Calculated properties

| compound | case | method | remark | result |
|---|---|---|---|---|
| K + Sc system (two neutral atoms in free space) | ΔE = E_pair − ΣE_atom, lowest electronic state identified | scalar-relativistic r²SCAN | not checked against measurements | interaction energy at a separation of 1.8 Å 5.112 eV; interaction energy at a separation of 2 Å 2.498 eV; interaction energy at a separation of 2.2 Å 1.201 eV; interaction energy at a separation of 2.4 Å 0.495 eV; interaction energy at a separation of 2.6 Å 0.069 eV; interaction energy at a separation of 2.8 Å -0.187 eV |
| H2O2 + In(OH)2(OGa(OH)2(H2O))(H2O) = In(OH)2(OOH)(H2O) + Ga(OH)3(H2O) (aqueous, left to right) | un-ionized molecules at 1 M in pure water, without explicit solvation | ωB97M-V/SMD//B3LYP-D4 | checked against only a few measurements | ΔrG(25 °C) 46.4 kJ/mol; electronic reaction energy 67.2 kJ/mol |